First-principles data

Compound & Symmetry & Case & Theory & Remark & Formation energy [eV per atom] & expt. \\
\hline
Zr3Pt2NiAl3 & No. 189 & - & DFT (r2SCAN) & - & -1.00 & - \\
Ag3Te & No. 221 & - & hybrid DFT (HSE06) & doubtful: it includes the strain energy of another functional's geometry & -0.04 & - \\
In3BAs2Sb2 & No. 8 & - & DFT (PBEsol) & - & 0.06 & - \\
Y4Sc3 & No. 139 & - & hybrid DFT (HSE06) & doubtful: it includes the strain energy of another functional's geometry & 0.12 & - \\
L12 Au3Cu & - & - & DFT (r2SCAN) & - & -0.03 & Au3Cu (phase not stated): formation enthalpy -16.1 kJ/mol (298 K) \\
CsK3Hf4Te8 & R3m & - & DFT-LDA & doubtful: it includes the strain energy of another functional's geometry & -0.89 & - \\
Mg2Au3AgHg3 & No. 8 & - & WC & doubtful: it includes the strain energy of another functional's geometry & -0.42 & - \\
Hf8Co4SnSb3 & Cm & - & DFT (r2SCAN) & - & -0.45 & - \\
Ti3TaS2Te5Se & Pm & - & rVV10 & - & -0.79 & - \\
Ti6CON & No. 102 & - & DFT (PBEsol) & - & -1.40 & - \\
LaH2I & No. 166 & two-dimensional crystal, 1 layer & rVV10 & - & -1.09 & - \\
SnS2 & No. 122 & - & DFT (r2SCAN) & - & -0.42 & SnS2 (P-3m1): formation enthalpy -154 kJ/mol (298 K) \\